Formula	Space group	System	Functional	Remark	m$_e$* [m0]
BaSrRhH5	Imm2	+1.2% uniaxial strain along [100]	r2SCAN	-	0.67
Al$_5$Sb$_3$Se$_3$	Pmm2	uniaxial strain ∥ [010]: +1.6%	HLE17	-	0.23
Li$_7$SbO$_6$	R3	-	r2SCAN	-	0.69
CsLaS$_2$	R$\bar{3}$m	(11$\bar{2}$0)-plane biaxial strain: +1.6%, cell clamped out of plane	r2SCAN	doubtful	0.59
Li$_4$CuBr$_5$	R3m	+2% axial strain along [11$\bar{2}$0] at fixed cross-section	PBEsol	-	0.34
InAl$_5$P$_2$As$_4$	P3m1	(0001) biaxial strain, ε = -1%	r2SCAN+D3(BJ)	-	0.34
Cu2CdSiSe2Te2	C2	-3% uniaxial strain along [001], other dimensions held	r2SCAN	-	0.11
Ba$_2$Lu$_2$O$_5$	P4/mmm	-	PBEsol	-	0.66
CaCdOS	P6$_3$mc	-	PBEsol	-	0.25
C$_3$H$_5$ClN$_2$O	P2$_1$/c	-	r2SCAN+rVV10	-	1.92
SrB$_2$O$_4$	Cccm	-	r2SCAN-L	-	0.90
Cs$_2$NiBrCl$_5$	I4mm	(001)-plane biaxial strain: +2.4%, cell clamped out of plane	PBEsol	doubtful	1.06
AgAu$_3$Al$_4$O$_8$	Imm2	-	PBEsol	-	0.60
Li$_3$CuBr$_6$	R3	-	HSE06	-	1.25
Cs$_3$LuF$_6$	Fm$\bar{3}$m	-	PBEsol	-	0.46
Zn$_2$MoO$_4$	C2/c	uniaxial strain ∥ [010]: -1.2%	r2SCAN	doubtful	0.53